Computed values

crystal  space group  case  method  remark  ²⁹Si isotropic hyperfine coupling constant [MHz]  axial component b of the ²⁹Si hyperfine tensor (A∥ = a + 2b) [MHz]
diamond cubic Si  #227  Au_Si–Li_i center, charge +1, spin 3/2, about C3v symmetry, nucleus: Si with 3 Si at 2.34 Å and 1 Au at 2.42 Å, 2.42 Å from the atom with the most spin  r²SCAN on HSE06 geometries  the ground state is unsure; the isotropic part lacks core polarization  -12.7  -9.27
4H-SiC  P63mc  Be on C's site, 4H polytype, charge -1, spin 1/2, on the quasi-cubic site of C, about Cs symmetry, nucleus: Si with 4 C at 1.88 to 1.90 Å, 4.76 Å from the atom with the most spin, mean of 2 alike  hybrid DFT (HSE06)  rough, as it's sensitive to the k-mesh; the isotropic part lacks core polarization  -3.22  -2.71
β-Si3N4  #176  C_N–Si_N center, charge -1, spin 1/2, on the N site with 3 Si at a mean 1.73 Å and the N site with 3 Si at a mean 1.73 Å, about C1 symmetry, nucleus: Si with 4 N at 1.69 to 1.73 Å, 2.99 Å from the atom with the most spin  DD-PBE0 on HSE06 geometries  this charge is never the stable one; the isotropic part lacks core polarization  -47.6  -1.72
zircon-type ZrSiO4  -  P_Si–V_Zr center, charge 0, spin 1/2, about C1 symmetry, nucleus: Si with 4 O at 1.60 to 1.70 Å, 1.7 Å from the atom with the most spin  PBEsol on HSE06 geometries  this charge is never the stable one; the isotropic part lacks core polarization  29.0  -0.70
α-quartz SiO2  P3221  Hf on Si's site next to Mg on Si's site, charge -1, spin 1/2, about C1 symmetry, nucleus: Si with 4 O at 1.58 to 1.64 Å, 3.32 Å from the atom with the most spin  hybrid DFT (HSE06)  HSE06, which gave the structure, may spread the hole too far; the isotropic part lacks core polarization  8.82  -0.79
Si2N2O  Cmc21  Cr on Si's site, charge -1, spin 3/2, about C1 symmetry, nucleus: Si with 1 O at 1.63 Å and 3 N at 1.67 to 1.74 Å, 3.06 Å from the atom with the most spin  DD-PBE0 on HSE06 geometries  the isotropic part lacks core polarization  -7.19  -0.79